{"formula": "Li2BeSi", "sg": "F-43m", "xc": "r2SCAN meta-GGA", "D_calc [g/cc]": 1.809, "mean nearest-neighbour (NN) spacing [angstrom]": 2.477, "length of lattice vector a [angstrom]": 5.720, "Be-site bond length averaged over the 8 nearest neighbours [angstrom]": 2.477}
{"formula": "HfZrTi2O8", "sg": "P-42m", "xc": "RPA@r2SCAN", "enthalpy of formation [eV/atom]": -3.33}
{"formula": "tetragonal ordered TiCo₂In₀.₅Al₀.₅", "sg": "P4/mmm, #123", "xc": "SCAN", "remark": "doubtful: it includes the strain energy of another functional's geometry", "enthalpy of formation [eV/atom]": -0.42}
{"formula": "ScRuCuSn", "sg": "F-43m", "case": "on the lattice of ScCoCuSn", "xc": "HSE12s", "average DOS within approximately ±0.2 eV of the Fermi level [states/eV per atom]": 0.492, "⟨v_F⟩ [10⁵ m/s]": 6.059}
{"formula": "monoclinic GaSCl", "sg": "P2₁/m, #11", "xc": "PET-MAD-S 1.6+D3(BJ) (machine-learned potential)", "average volume per atom [Å3/atom]": 23.9}
{"formula": "orthorhombic TiNbGe₂Si₂", "sg": "F222, #22", "xc": "DFT (PBEsol)", "remark": "without LO-TO splitting", "maximum zone-center phonon frequency (no LO-TO splitting) [cm-1]": 375}
{"formula": "monoclinic VMoS₄", "sg": "C2/m, #12", "xc": "rVV10", "enthalpy of formation [eV/atom]": -0.96}
{"formula": "cubic IrIn₂", "sg": "Fm3̄m, #225", "xc": "vdW-DF2", "average DOS within approximately ±0.2 eV of the Fermi level [states/eV per atom]": 0.549, "⟨v_F⟩ [10⁵ m/s]": 7.430, "VRH shear modulus G [GPa]": 21.28, "aggregate Young's modulus Y (VRH) [GPa]": 58.42, "elastic modulus C11 [GPa]": 105.7, "elastic modulus C12 [GPa]": 61.73}